compound & symmetry & system & functional & remark & result \\
\hline
Mo3Al & Pm-3n & free-standing 0.44 nm diameter [110] nanowire, 7 atoms per repeat, as Al2Mo5 & PBEsol on rescaled r2SCAN geometries & not checked against measurements & energy per atom relative to the bulk crystal at 0 K (excess atoms referenced to Al metal) 2.601 eV per atom; E_excess/A_nominal at 0 K (surplus atoms vs. metallic Al) 3.06 J/m^2 \\
bare β-Ga2O3(010) & - & N atom (bonded to 2 C and Hf, and to Ga of the surface; N-C 1.47 to 1.48 Å, N-Hf 2.52 Å, N-surface Ga 1.94 Å; one of 2 alike) of intact adsorbed Hf(NMe2)4, coverage 0.73 per nm² & PBEsol ΔSCF on r2SCAN+rVV10 geometries & not checked against measurements; the surface is metastable, as it has a lower form; partly dissociated, with a bond stretched by over 18%; a bond of the surface opens & N 1s binding energy shift relative to N bonded to 2 C and one Hf in gas-phase TDMAH 1.45 eV \\
cubic Ir & Fm-3m & (111) cleavage with Si replacing Ir atoms at the fracture plane, 1 Si per 4 primitive in-plane unit cells (planar density 3.91 × 10¹⁴ cm⁻²), electrically neutral cell, fracture plane between layers initially 2.22 Å apart & r2SCAN+rVV10 on r2SCAN geometries & not checked against measurements & Griffith work of fracture after relaxation (both fracture surfaces together) 5.44 J/m^2 \\
fluorinated monoclinic HfO2(-111) at a coverage of 18.3 F nm⁻² & - & one impact of a neutral 25 eV He atom, 0° off-normal, 0 K slab, initial line of flight 1.14 Å from F (1.0 Å above z = 0) and 1.30 Å from Hf (0.5 Å below), depth z positive into the slab from the outermost host atom & r2SCAN molecular dynamics & the total energy wasn't well conserved; one trajectory, not a mean & increase in potential energy at t = 312.8 fs 7.00 eV \\
zinc-blende InP & F-43m & interstitial Hf, in the lowest form on its migration path & HSE06 & the same calculation in r2SCAN missed its lab check & minimum principal component of the elastic dipole tensor, charge state +2, Fermi level at the valence band maximum (positive for expansion) 10.0 eV; median eigenvalue of Pij for q = +2 and EF = Ev (positive = lattice expansion) 13.1 eV; maximum eigenvalue of the elastic dipole tensor Pij for q = +2 and EF = E_VBM (positive = expansive) 15.2 eV \\
encounter complex in the gas-phase protolytic reaction of ScCl2F with HF yielding ScClF2 and HCl & - & singlet spin state & ωB97X-D3(BJ) & - & H-Cl internuclear distance for the bond formed in going from reactants to products 2.07 Å; MBO of the H–Cl bond that forms in the reaction 0.14 \\
gaseous Fe(CO)4(PMe3) & - & name: tetracarbonyl(trimethylphosphine)iron & binary-encounter-Bethe (BEB) theory on Hartree-Fock orbitals with an ωB97M-V threshold & not checked against measurements; its ionization threshold is unsure & σ_ion (total, electron impact, 50 eV) 21.3 Å²; σ_ion (total, electron impact, 70 eV) 23.8 Å²; σ_ion (total, electron impact, 100 eV) 24.3 Å²; σ_ion (total, electron impact, 200 eV) 20.7 Å²; σ_ion (total, electron impact, 500 eV) 12.9 Å²; σ_ion (total, electron impact, 1000 eV) 8.05 Å² \\
amorphous multicomponent oxide with In, Ga and Zn cations in a mole ratio of 3:2:1 & - & 102 O atoms, undefected host, quenched structure no. 4 & r2SCAN & such values missed their lab check; a learned potential made the glass & absolute oxygen-17 quadrupolar coupling C_Q averaged over all oxygen atoms 3.73 MHz; site-averaged magnitude of the ¹⁷O NMR quadrupolar coupling C_Q (46 sites with 3 metal atoms in the first coordination shell) 4.80 MHz; site-averaged magnitude of the ¹⁷O NMR quadrupolar coupling C_Q (55 sites with 4 metal atoms in the first coordination shell) 2.85 MHz \\
the reaction CoH(PF3)* → Co(PF3)* + H* on Co/Si-terminated CoSi2(110) & - & - & harmonic transition-state theory on rev-vdW-DF2 & this method missed its lab check on barriers & log10(kf/s⁻¹) at 200 °C 12.7; log10(kf/s⁻¹) at 300 °C 12.8; log10(kf/s⁻¹) at 400 °C 12.8; log10 of the reverse rate coefficient in s⁻¹ per surface site at 300 °C, for unit coverages of the reacting species 7.0 \\
amorphous Ga-Zn oxide (Ga:Zn = 5:1) & - & Ga atom (bonded to 4 O; 3.01 Å from the defect) at an O vacancy (charge +2; the missing O was bonded to 3 Ga; nearest metals Ga at 1.5 Å, Ga at 2.0 Å, Ga at 2.8 Å, Ga at 3.0 Å and Ga at 3.4 Å) & LAK on r2SCAN geometries & such values missed their lab check; a learned potential made the glass & ⁷¹Ga quadrupolar coupling constant C_Q -22.5 MHz \\
amorphous InGaZnO4 slab bearing 6.9 OH per square nanometer of surface & - & band of the Mo-O stretch of O bonded to Ga and Mo (mixed with the Ga-O stretch of O bonded to Ga and Mo; bend of OH bonded to two Zn; one mode per cell) at the reacting site before the step O-H* + O-MoO2Cl* → (O)2MoO2* + HCl (earlier: MoO2Cl2 binds at O-H and loses Cl as HCl), A_cell = 1.2 nm² & PBEsol & not checked against measurements; one small patch, and a learned potential made the glass & IIR per cell (E ⊥ surface) 6.6 km/mol \\
aqueous cleavage of the Si-O bond of Si(OH)-O at a corner of the cube Si8O12, whose other corners bear H (a cluster model of SiO2) by F⁻ & - & 3 additional explicit water molecules, 1 M etchant, associative mechanism & r2SCAN-D4/SMD//B3LYP-D4 & this method missed its lab check; the change with temperature is unreliable & lg(k/s⁻¹) per bond from Eyring theory at 80 °C and c(etchant) = 1 mol/L 2.9 \\